La2Sc2HfZrPt4 in C222, +6.75% shear strain between [100] and [001] | MGGAC | DOS within ~0.2 eV of EF 0.914 states/eV per atom
SnVF5 in Immm, spins ferromagnetic | HSE06 | calculated E_gap 2.62 eV
CaPtGa6 in P4/mmm, -0.5% biaxial strain in the (001) plane | vdW-DF-C09 | calculated E_gap 0.00 eV
Sc2In3AlN6 in P3m1, +3.6% biaxial strain in the (0001) plane | DD-r2SCANH | calculated Eg^dir 2.382 eV
Ge2SnSiO8 in Pmmm, +2% uniaxial strain along [001] | MACE-MPA-0 (machine-learned potential) | strain-induced change in total energy 4.355 meV atom⁻¹ | applied uniaxial stress (σ > 0 for tension) 6.744 GPa
Pb2ZrTiO6 in P4/mmm | SevenNet-0+D3(BJ) (machine-learned potential) | average volume per atom 13.6 Å³ per atom
CoNiCu5 in Cm | EAM (force field) (remark: without LO-TO splitting) | highest-frequency Γ mode without LO–TO splitting 286 cm-1
WMo2 in P-1, at 5 GPa | r2SCAN | average volume per atom 15.5 Å³ per atom